Relaxed structures from a DFT study of interstitial Be at the Sb core of the 90° Shockley partial in GaSb (F-43m)

They can include metastable forms and reference structures, such as a clean host or a free molecule. Learned potentials proposed many of the starting structures, and made any amorphous part.

The defect in the dipole's cell (BeGa288Sb288, charge -1, net moment 1 μB), relaxed in r2SCAN:
577
Lattice="21.2393 -21.3152 0.0118 23.7565 21.3152 -0.032 0 0 17.3492" pbc="T T T"
Sb 22.126 -18.211 0.021
Ga 24.599 -17.317 0.017
Sb 24.487 -14.662 0.012
Sb 16.992 -14.626 0.013
Ga 19.496 -13.746 0.015
Ga 26.951 -13.734 0.003
Sb 11.88 -11.109 0.019
Sb 19.445 -11.085 0.012
Sb 26.903 -11.097 0
Ga 21.951 -10.211 0.008
Sb 21.966 -7.553 0.009
Ga 31.877 -6.789 0.004
Ga 24.47 -6.674 0.004
Ga 9.3 -6.628 0.019
Ga 16.974 -6.645 0.003
Sb 31.888 -4.169 0.008
Sb 9.207 -3.963 0.023
Sb 17.09 -3.984 -0.003
Sb 24.56 -4.016 0.003
Sb 39.169 -4.03 0.014
Ga 27.074 -3.172 0.005
Ga 4.148 -3.11 0.021
Ga 19.639 -3.105 0.005
Sb 19.987 -0.457 0.005
Sb 41.333 -0.448 -0.003
Ga 1.25 0.447 0.044
Ga 22.499 0.462 -0.004
Ga 38.822 0.473 -0.007
Sb 30.494 3.012 0.012
Sb 22.846 3.107 0.004
Sb 38.375 3.115 -0.001
Sb 15.513 3.238 0.002
Ga 25.374 4.008 0.012
Ga 40.873 4.029 -0.013
Ga 17.989 4.066 0.004
Sb 33.123 6.518 0.018
Sb 18.061 6.698 0.002
Sb 25.499 6.665 0.003
Ga 28.027 7.536 0.006
Ga 35.643 7.506 -0.003
Ga 20.544 7.578 -0.003
Sb 20.567 10.225 -0.002
Sb 28.064 10.2 -0.001
Ga 15.603 11.061 0.008
Ga 23.056 11.115 -0.006
Ga 30.587 11.076 0.009
Sb 15.572 13.697 0.032
Sb 30.555 13.749 -0.004
Sb 23.017 13.769 -0.009
Ga 18.028 14.633 -0.003
Ga 25.512 14.653 -0.01
Sb 25.408 17.31 -0.014
Ga 20.384 18.204 -0.008
Ga 34.337 -3.258 0.063
Sb 34.233 -0.607 0.145
Sb 3.788 -0.452 0.106
Ga 8.601 0.426 0.083
Ga 33.193 3.789 0.054
Ga 29.712 0.454 0.294
Ga 14.932 0.682 0.346
Ga 12.648 0.668 1.348
Sb 13.217 -3.864 2.006
Sb 11.876 3.16 2.028
Sb 30.628 -11.091 2.144
Ga 13.166 -6.553 2.097
Ga 15.843 -3.046 2.145
Ga 7.035 4.055 2.125
Ga 14.286 4.154 2.135
Ga 9.42 7.597 2.098
Sb 18.396 -18.186 2.19
Ga 20.883 -17.296 2.19
Sb 20.757 -14.643 2.183
Sb 28.194 -14.622 2.156
Ga 23.247 -13.763 2.178
Ga 15.714 -13.741 2.187
Sb 15.675 -11.069 2.175
Sb 23.192 -11.11 2.175
Ga 33.128 -10.268 2.161
Ga 10.624 -10.175 2.193
Ga 18.193 -10.185 2.185
Ga 25.678 -10.221 2.175
Sb 25.685 -7.575 2.173
Sb 33.108 -7.644 2.17
Sb 10.63 -7.475 2.181
Sb 18.211 -7.519 2.191
Ga 20.736 -6.651 2.183
Ga 28.177 -6.717 2.164
Ga 35.573 -6.738 2.208
Sb 28.236 -4.076 2.177
Sb 35.524 -4.102 2.247
Sb 5.455 -3.978 2.199
Sb 20.846 -3.99 2.191
Ga 30.709 -3.22 2.161
Ga 23.371 -3.097 2.182
Ga 37.947 -3.124 2.189
Ga 7.96 -3.026 2.235
Sb 31.211 -0.626 2.242
Sb 37.669 -0.467 2.183
Sb 16.395 -0.43 2.244
Sb 23.657 -0.442 2.189
Ga 18.882 0.452 2.204
Ga 26.186 0.468 2.185
Ga 42.54 0.479 2.153
Sb 34.566 2.985 2.236
Sb 4.601 3.098 2.176
Sb 19.141 3.107 2.174
Sb 26.633 3.104 2.169
Ga 21.637 4.008 2.176
Ga 29.219 3.957 2.193
Ga 37.062 3.987 2.179
Sb 29.304 6.632 2.163
Sb 21.758 6.665 2.166
Sb 36.96 6.654 2.165
Sb 14.35 6.764 2.166
Ga 31.865 7.461 2.189
Ga 16.842 7.577 2.171
Ga 24.259 7.563 2.169
Sb 16.847 10.21 2.176
Sb 24.301 10.222 2.165
Sb 31.878 10.166 2.169
Ga 19.322 11.106 2.164
Ga 26.809 11.109 2.165
Sb 19.28 13.753 2.161
Sb 26.785 13.772 2.162
Ga 21.757 14.648 2.159
Ga 29.295 14.671 2.167
Sb 21.646 17.3 2.153
Ga 24.119 18.195 2.151
Sb 23.796 20.855 2.162
Ga 5.092 0.454 2.26
Sb 7.681 -0.361 2.421
Ga 35.125 0.356 2.427
Sb 12.661 -0.381 3.875
Ga 12.07 -2.977 4.229
Ga 10.673 4.112 4.227
Sb 24.487 -14.658 4.348
Ga 26.963 -13.767 4.34
Sb 19.454 -11.089 4.348
Sb 26.908 -11.121 4.338
Ga 14.394 -10.158 4.335
Ga 21.959 -10.21 4.346
Ga 29.389 -10.245 4.321
Sb 21.981 -7.553 4.345
Sb 29.379 -7.615 4.334
Sb 14.402 -7.465 4.307
Ga 31.871 -6.801 4.333
Ga 24.482 -6.658 4.343
Sb 31.871 -4.19 4.325
Sb 24.589 -4.002 4.343
Sb 39.2 -4.034 4.337
Ga 27.094 -3.116 4.347
Sb 27.405 -0.466 4.319
Sb 41.393 -0.443 4.334
Ga 1.256 0.456 4.344
Ga 38.898 0.484 4.292
Sb 30.493 3.038 4.345
Sb 15.433 3.103 4.277
Sb 22.858 3.109 4.341
Sb 38.385 3.115 4.345
Sb 8.208 3.227 4.329
Ga 17.918 3.991 4.336
Ga 25.39 4.008 4.338
Ga 40.88 4.029 4.334
Sb 18.032 6.645 4.335
Sb 10.659 6.74 4.251
Sb 25.513 6.671 4.331
Ga 20.52 7.543 4.334
Ga 35.644 7.506 4.337
Ga 13.13 7.609 4.334
Ga 28.043 7.55 4.329
Sb 13.119 10.23 4.336
Sb 20.553 10.197 4.328
Sb 28.09 10.224 4.326
Ga 15.609 11.079 4.341
Ga 23.042 11.097 4.333
Ga 30.618 11.12 4.327
Sb 23.006 13.752 4.328
Sb 30.621 13.814 4.325
Ga 18.043 14.633 4.331
Ga 25.498 14.639 4.328
Sb 25.384 17.295 4.324
Ga 20.41 18.207 4.326
Sb 22.135 -18.205 4.36
Ga 24.609 -17.308 4.358
Sb 17.001 -14.629 4.354
Ga 19.504 -13.748 4.354
Sb 11.883 -11.11 4.358
Ga 16.947 -6.606 4.358
Ga 9.384 -6.508 4.359
Sb 17.028 -3.934 4.369
Sb 9.408 -3.797 4.362
Ga 34.299 -3.222 4.419
Ga 4.113 -3.123 4.355
Ga 19.598 -3.084 4.356
Sb 3.765 -0.462 4.359
Sb 19.942 -0.435 4.435
Ga 15.144 0.431 4.394
Ga 29.915 0.428 4.374
Ga 22.477 0.463 4.387
Ga 33.167 3.786 4.392
Sb 33.13 6.515 4.361
Sb 15.582 13.712 4.353
Sb 33.92 -0.618 4.616
Ga 8.793 0.66 4.696
Ga 11.072 0.653 5.701
Sb 31.285 -0.572 6.4
Sb 37.743 -0.475 6.44
Sb 11.822 3.142 6.374
Ga 9.431 7.579 6.441
Sb 18.392 -18.197 6.539
Ga 20.88 -17.301 6.534
Sb 20.757 -14.645 6.527
Sb 28.193 -14.614 6.524
Ga 23.249 -13.762 6.522
Ga 15.707 -13.747 6.515
Sb 15.672 -11.075 6.499
Sb 23.196 -11.105 6.517
Sb 30.633 -11.1 6.485
Ga 10.622 -10.175 6.522
Ga 18.192 -10.198 6.513
Ga 25.684 -10.21 6.504
Ga 33.117 -10.236 6.513
Sb 25.698 -7.56 6.51
Sb 33.106 -7.611 6.515
Sb 10.627 -7.478 6.526
Sb 18.219 -7.535 6.508
Ga 35.587 -6.755 6.537
Ga 20.741 -6.658 6.511
Ga 28.191 -6.684 6.501
Ga 13.161 -6.555 6.497
Sb 5.428 -4.014 6.512
Sb 20.856 -4 6.507
Sb 28.273 -4.04 6.512
Sb 13.205 -3.864 6.487
Ga 7.92 -3.056 6.51
Ga 23.379 -3.101 6.509
Ga 30.749 -3.147 6.465
Ga 37.963 -3.137 6.494
Sb 23.72 -0.453 6.514
Ga 26.23 0.468 6.492
Ga 42.583 0.47 6.504
Sb 4.601 3.11 6.518
Sb 19.117 3.097 6.511
Sb 26.631 3.109 6.499
Ga 14.305 4.01 6.463
Ga 21.629 3.995 6.505
Ga 29.201 3.98 6.491
Ga 37.048 3.969 6.524
Ga 7.045 4.066 6.525
Sb 29.293 6.647 6.496
Sb 36.956 6.642 6.504
Sb 14.331 6.659 6.48
Sb 21.753 6.656 6.503
Ga 16.813 7.544 6.498
Ga 24.259 7.547 6.5
Ga 31.844 7.496 6.498
Sb 16.835 10.188 6.504
Sb 24.297 10.207 6.498
Sb 31.869 10.189 6.497
Ga 19.319 11.08 6.495
Ga 26.806 11.088 6.496
Sb 19.287 13.727 6.488
Sb 26.773 13.75 6.493
Ga 21.76 14.644 6.498
Ga 29.28 14.64 6.488
Sb 21.658 17.299 6.495
Ga 24.131 18.2 6.5
Sb 23.864 20.868 6.514
Sb 35.549 -4.128 6.551
Ga 15.795 -3.004 6.561
Sb 7.34 -0.439 6.616
Ga 4.862 0.447 6.567
Ga 18.649 0.458 6.598
Sb 34.542 2.989 6.596
Sb 16.051 -0.344 6.746
Ga 35.222 0.373 6.697
Sb 11.069 -0.413 8.208
Ga 29.972 0.409 8.519
Sb 14.435 -7.52 8.643
Sb 39.198 -4.083 8.644
Ga 11.701 -3.006 8.556
Sb 27.423 -0.457 8.643
Ga 38.889 0.413 8.616
Sb 30.449 3.049 8.648
Ga 10.687 4.089 8.56
Sb 10.649 6.715 8.607
Ga 13.132 7.562 8.643
Sb 13.123 10.188 8.647
Sb 22.139 -18.209 8.704
Ga 24.609 -17.309 8.697
Sb 24.498 -14.652 8.689
Sb 16.979 -14.64 8.69
Ga 19.487 -13.752 8.693
Ga 26.961 -13.717 8.68
Sb 11.878 -11.109 8.694
Sb 19.442 -11.089 8.688
Sb 26.92 -11.077 8.675
Ga 14.4 -10.199 8.67
Ga 21.95 -10.208 8.684
Ga 29.41 -10.205 8.652
Sb 29.42 -7.563 8.665
Sb 21.971 -7.549 8.685
Ga 24.476 -6.659 8.679
Ga 31.908 -6.694 8.677
Ga 9.297 -6.626 8.693
Ga 16.972 -6.647 8.679
Sb 9.205 -3.962 8.697
Sb 17.089 -3.985 8.674
Sb 24.584 -4.001 8.682
Sb 31.938 -4.05 8.66
Ga 4.151 -3.116 8.701
Ga 19.637 -3.105 8.681
Ga 27.089 -3.101 8.667
Sb 19.998 -0.457 8.681
Sb 41.39 -0.464 8.663
Ga 1.279 0.451 8.747
Ga 22.515 0.46 8.671
Sb 8.272 3.105 8.662
Sb 22.855 3.107 8.675
Sb 38.362 3.052 8.681
Sb 15.515 3.236 8.675
Ga 33.067 3.868 8.686
Ga 25.387 4.001 8.669
Ga 40.853 4.015 8.676
Ga 17.99 4.069 8.676
Sb 33.1 6.569 8.67
Sb 18.061 6.703 8.671
Sb 25.504 6.66 8.671
Ga 28.032 7.532 8.67
Ga 35.627 7.507 8.663
Ga 20.547 7.577 8.671
Sb 20.568 10.224 8.671
Sb 28.064 10.197 8.67
Ga 15.606 11.058 8.675
Ga 23.059 11.109 8.668
Ga 30.586 11.074 8.67
Sb 15.576 13.691 8.693
Sb 30.555 13.748 8.665
Sb 23.02 13.762 8.667
Ga 18.045 14.594 8.654
Ga 25.516 14.645 8.668
Sb 25.412 17.303 8.667
Ga 20.399 18.187 8.661
Ga 34.438 -3.268 8.78
Sb 3.806 -0.456 8.796
Ga 8.598 0.425 8.759
Ga 14.933 0.68 9.02
Sb 34.938 -0.688 9.18
Ga 12.648 0.666 10.02
Sb 37.538 -0.633 10.627
Sb 13.216 -3.863 10.68
Sb 11.877 3.158 10.701
Sb 28.194 -14.624 10.83
Sb 15.647 -11.111 10.848
Sb 23.2 -11.101 10.848
Sb 30.624 -11.098 10.816
Ga 33.123 -10.284 10.824
Ga 25.688 -10.203 10.847
Sb 33.105 -7.662 10.822
Sb 25.706 -7.552 10.844
Ga 28.199 -6.671 10.831
Ga 13.165 -6.552 10.771
Sb 28.288 -4.016 10.83
Ga 37.991 -3.236 10.825
Ga 23.369 -3.095 10.848
Ga 30.785 -3.147 10.839
Ga 15.842 -3.044 10.819
Sb 31.012 -0.483 10.772
Ga 26.225 0.462 10.822
Ga 42.53 0.466 10.838
Sb 19.146 3.111 10.846
Sb 26.628 3.103 10.84
Ga 36.939 3.844 10.828
Ga 21.644 4.009 10.847
Ga 29.204 3.962 10.833
Ga 7.038 4.053 10.801
Ga 14.287 4.151 10.807
Sb 29.296 6.634 10.84
Sb 36.886 6.558 10.828
Sb 21.761 6.667 10.843
Sb 14.352 6.76 10.837
Ga 9.419 7.591 10.771
Ga 16.844 7.574 10.842
Ga 24.265 7.559 10.841
Sb 16.848 10.206 10.846
Sb 24.303 10.218 10.842
Sb 31.869 10.185 10.841
Ga 19.324 11.101 10.841
Ga 26.814 11.098 10.843
Sb 19.28 13.746 10.839
Sb 26.787 13.763 10.842
Ga 21.758 14.639 10.836
Ga 29.297 14.662 10.843
Sb 21.647 17.29 10.83
Ga 24.118 18.189 10.83
Sb 23.791 20.85 10.849
Sb 18.401 -18.196 10.861
Ga 20.887 -17.295 10.866
Sb 20.758 -14.643 10.857
Ga 15.657 -13.801 10.857
Ga 23.25 -13.757 10.852
Ga 10.621 -10.17 10.864
Ga 18.17 -10.211 10.858
Sb 10.629 -7.472 10.855
Sb 18.2 -7.537 10.865
Ga 35.585 -6.828 10.905
Ga 20.727 -6.659 10.856
Sb 35.565 -4.209 10.948
Sb 5.457 -3.985 10.878
Sb 20.844 -3.996 10.864
Ga 7.96 -3.028 10.912
Sb 16.398 -0.429 10.917
Sb 23.683 -0.443 10.861
Ga 5.101 0.452 10.946
Ga 18.885 0.455 10.875
Sb 34.284 2.987 10.904
Sb 4.606 3.095 10.853
Ga 31.845 7.49 10.852
Sb 7.687 -0.363 11.102
Ga 33.493 0.421 11.075
Sb 12.662 -0.381 12.549
Ga 12.071 -2.976 12.904
Sb 41.249 -0.461 12.945
Ga 38.676 0.439 12.902
Ga 10.674 4.107 12.901
Sb 10.658 6.734 12.924
Sb 22.139 -18.209 13.032
Ga 24.612 -17.309 13.031
Sb 16.975 -14.654 13.019
Sb 24.486 -14.66 13.021
Ga 19.485 -13.764 13.022
Ga 26.962 -13.77 13.013
Sb 11.88 -11.11 13.026
Sb 19.444 -11.102 13.019
Sb 26.904 -11.125 13.01
Ga 29.384 -10.254 12.992
Ga 14.39 -10.161 13.005
Ga 21.952 -10.217 13.016
Sb 21.978 -7.558 13.015
Sb 29.369 -7.622 12.999
Sb 14.401 -7.468 12.979
Ga 31.869 -6.852 12.99
Ga 24.48 -6.66 13.01
Ga 16.945 -6.609 13.03
Ga 9.384 -6.51 13.035
Sb 31.87 -4.238 12.977
Sb 24.591 -4.003 13.007
Sb 39.192 -4.05 13.029
Sb 17.026 -3.936 13.041
Sb 9.409 -3.799 13.038
Ga 4.112 -3.127 13.033
Ga 19.595 -3.084 13.025
Ga 27.096 -3.113 12.998
Sb 3.759 -0.466 13.039
Sb 27.391 -0.458 13.009
Ga 1.246 0.45 13.027
Ga 22.48 0.462 13.047
Ga 29.887 0.463 12.963
Sb 15.434 3.104 12.952
Sb 22.86 3.108 13.017
Sb 30.447 3.072 13.035
Sb 38.332 3.087 12.985
Sb 8.21 3.223 13.003
Ga 17.92 3.992 13.009
Ga 25.391 4.01 13.007
Ga 40.851 4 12.984
Sb 18.033 6.647 13.009
Sb 25.515 6.671 13.01
Ga 20.52 7.547 13.01
Ga 28.049 7.538 13.016
Ga 35.634 7.505 13.002
Ga 13.13 7.6 13.004
Sb 13.118 10.219 13.002
Sb 20.55 10.201 13.011
Sb 28.091 10.215 13.011
Ga 15.615 11.042 13.026
Ga 23.042 11.095 13.01
Ga 30.617 11.117 13.012
Sb 23.003 13.751 13.008
Sb 30.621 13.81 13.006
Ga 18.04 14.618 13.014
Ga 25.496 14.635 13.005
Sb 25.381 17.292 13.002
Ga 20.397 18.201 12.993
Ga 34.303 -3.324 13.097
Sb 19.944 -0.435 13.106
Ga 15.145 0.432 13.067
Ga 33.075 3.898 13.081
Sb 33.098 6.587 13.051
Sb 15.592 13.666 13.051
Ga 8.798 0.658 13.374
Sb 33.845 -0.727 13.459
Ga 11.077 0.653 14.378
Sb 31.281 -0.687 14.937
Sb 11.823 3.142 15.05
Ga 26.196 0.494 15.145
Ga 42.475 0.456 15.143
Ga 14.306 4.012 15.138
Ga 9.429 7.571 15.112
Sb 18.377 -18.2 15.191
Ga 20.872 -17.309 15.195
Sb 20.748 -14.651 15.194
Sb 28.19 -14.619 15.196
Ga 23.242 -13.769 15.191
Ga 15.713 -13.741 15.187
Sb 15.674 -11.072 15.169
Sb 23.19 -11.111 15.188
Sb 30.628 -11.11 15.155
Ga 33.117 -10.258 15.181
Ga 10.623 -10.179 15.198
Ga 18.194 -10.197 15.185
Ga 25.679 -10.219 15.176
Sb 25.689 -7.568 15.18
Sb 33.099 -7.639 15.183
Sb 10.628 -7.482 15.199
Sb 18.219 -7.535 15.179
Ga 35.581 -6.789 15.22
Ga 20.741 -6.66 15.181
Ga 28.183 -6.703 15.171
Ga 13.161 -6.557 15.169
Sb 28.249 -4.054 15.17
Sb 5.429 -4.015 15.188
Sb 20.853 -4.001 15.176
Sb 13.205 -3.865 15.16
Ga 30.759 -3.292 15.152
Ga 37.937 -3.155 15.188
Ga 7.921 -3.057 15.185
Ga 23.377 -3.106 15.173
Ga 15.795 -3.003 15.234
Sb 23.702 -0.454 15.191
Sb 37.693 -0.49 15.153
Ga 4.864 0.446 15.238
Sb 34.552 3.037 15.202
Sb 4.601 3.108 15.191
Sb 19.116 3.097 15.185
Sb 26.616 3.121 15.192
Ga 21.627 3.995 15.179
Ga 29.19 3.956 15.202
Ga 37.059 3.998 15.181
Ga 7.045 4.063 15.199
Sb 29.295 6.632 15.199
Sb 14.33 6.661 15.157
Sb 21.751 6.656 15.179
Sb 36.959 6.662 15.17
Ga 16.816 7.535 15.179
Ga 24.257 7.548 15.177
Ga 31.84 7.498 15.217
Sb 16.838 10.176 15.193
Sb 24.297 10.208 15.176
Sb 31.867 10.19 15.192
Ga 19.314 11.09 15.18
Ga 26.806 11.089 15.174
Sb 19.276 13.741 15.184
Sb 26.773 13.751 15.17
Ga 29.281 14.639 15.167
Ga 21.751 14.652 15.174
Sb 21.642 17.31 15.172
Ga 24.119 18.205 15.171
Sb 23.793 20.866 15.166
Sb 35.533 -4.161 15.251
Sb 7.341 -0.44 15.291
Ga 18.645 0.458 15.267
Ga 35.242 0.453 15.323
Sb 16.048 -0.343 15.42
Sb 11.071 -0.414 16.884
Ga 11.703 -3.008 17.231
Be 31.947 -0.173 17.242
Ga 10.687 4.091 17.236
Ga 14.404 -10.197 17.344
Ga 29.392 -10.24 17.324
Sb 29.384 -7.607 17.34
Sb 14.436 -7.518 17.315
Sb 27.306 -0.507 17.318
Sb 8.272 3.106 17.337
Sb 10.648 6.717 17.283
Ga 13.131 7.566 17.321
Sb 13.12 10.194 17.328
